{"compound": "monoclinic PSb3Sn2Sr4", "space_group": "Cm", "method": "DFT-PBEsol", "mean atomic volume [Å3/atom]": 32.0}
{"compound": "ZrTiMoCu", "space_group": "F-43m", "system": "Ta substituting for Ti, 1 in 8", "method": "DFT-r2SCAN", "substitution energy [eV]": 0.29}